Computed values

At the r2SCAN-D4//ωB97X-D3(BJ) level, the gas-phase dissociation NbO(OMe)3 → Nb(OMe)3 + O (remark: not checked against measurements) shows a D_0 of 8.02 eV.

At the ωB97M-V//ωB97X-D3(BJ) level, H atom loss from gaseous SnH2(SiH3) to form SnH(SiH3) (remark: not checked against measurements) shows a D_0 of 2.15 eV.

According to CCSD(T)//ωB97X-D3(BJ), BBr → B + Br (gas phase) (remark: not checked against measurements) has a D_0 of 4.32 eV.

At the PBE0-D3(BJ)//ωB97X-D3(BJ) level, Cl atom loss from gaseous SnH2Cl to form SnH2 (remark: not checked against measurements) shows a D_0 of 2.92 eV.

At the ωB97M-V//ωB97X-D3(BJ) level, the gas-phase dissociation GeCl3(OAc) → GeCl3 + OAc (remark: not checked against measurements) shows a D_0 of 3.80 eV.

According to CCSD(T)//ωB97X-D3(BJ), Si(OH)4 → Si(OH)3 + OH (gas phase) (remark: not checked against measurements) has a D_0 of 5.92 eV.

At the ωB97M-V//ωB97X-D3(BJ) level, the gas-phase dissociation ZnMe(tBu) → Zn(tBu) + CH3 (remark: not checked against measurements) shows a D_0 of 2.99 eV.

At the CCSD(T)//ωB97X-D3(BJ) level, I atom loss from gaseous CBr2I2 to form CBr2I (remark: not checked against measurements) shows a D_0 of 1.62 eV.

At the PBE0-D3(BJ)//ωB97X-D3(BJ) level, the gas-phase dissociation SiMe2I2 → SiMeI2 + CH3 (remark: not checked against measurements) shows a D_0 of 3.63 eV.

According to ωB97M-V//ωB97X-D3(BJ), the gas-phase dissociation SiCl3(StBu) → SiCl3 + StBu (remark: not checked against measurements) has a D_0 of 3.80 eV.

According to PBE0-D3(BJ)//ωB97X-D3(BJ), the gas-phase dissociation Fe(allyl)2 → Fe(allyl) + allyl (remark: not checked against measurements; a ground state's spin is unsure) has a D_0 of 3.02 eV.

At the r2SCAN-D4//ωB97X-D3(BJ) level, the gas-phase dissociation GaMeEt → GaEt + CH3 (remark: not checked against measurements) shows a D_0 of 1.49 eV.

At the r2SCAN-D4//ωB97X-D3(BJ) level, RuF2(CO)2 → RuF2(CO) + CO (gas phase) (remark: not checked against measurements; a ground state's spin is unsure) shows a D_0 of 1.65 eV.

At the PBE0-D3(BJ)//ωB97X-D3(BJ) level, I atom loss from gaseous CHI3 to form CHI2 (remark: not checked against measurements) shows a D_0 of 1.85 eV.

At the B2GP-PLYP-D3(BJ)//ωB97X-D3(BJ) level, the gas-phase dissociation MoCp2F → MoCp2 + F (remark: not checked against measurements) shows a D_0 of 4.52 eV.

At the PBE0-D3(BJ)//ωB97X-D3(BJ) level, the gas-phase dissociation GeCl3(SMe) → GeCl3 + SMe (remark: not checked against measurements) shows a D_0 of 2.97 eV.

According to CCSD(T)//ωB97X-D3(BJ), the gas-phase dissociation SiCpH3 → SiCpH2 + H (remark: not checked against measurements) has a D_0 of 3.90 eV.

At the PBE0-D3(BJ)//ωB97X-D3(BJ) level, the gas-phase dissociation SnMe3(OPh) → SnMe3 + OPh (remark: not checked against measurements) shows a D_0 of 2.82 eV.

At the PBE0-D3(BJ)//ωB97X-D3(BJ) level, the gas-phase dissociation NEtMe2 → CH2NMe2 + CH3 (parent molecule: ethyldimethylamine) (remark: not checked against measurements) shows a D_0 of 3.29 eV.

According to PBE0-D3(BJ)//ωB97X-D3(BJ), the gas-phase dissociation Te(NMe2)(OH) → Te(NMe2) + OH (remark: not checked against measurements) has a D_0 of 2.61 eV.

At the PBE0-D3(BJ)//ωB97X-D3(BJ) level, the gas-phase dissociation ZnHPh → ZnH + Ph (remark: not checked against measurements) shows a D_0 of 3.36 eV.

According to ωB97M-V//ωB97X-D3(BJ), I atom loss from gaseous CoI(CO) to form Co(CO) (remark: not checked against measurements; spin-contaminated) has a D_0 of 3.47 eV.

At the r2SCAN-D4//ωB97X-D3(BJ) level, the gas-phase dissociation PtMe2(cod) → PtMe(cod) + CH3 (cod: 1,5-cyclooctadiene) (remark: not checked against measurements) shows a D_0 of 2.87 eV.

According to r2SCAN-D4//ωB97X-D3(BJ), the gas-phase dissociation TiCp(NMe2) → TiCp + NMe2 (remark: not checked against measurements; a ground state's spin is unsure) has a D_0 of 3.60 eV.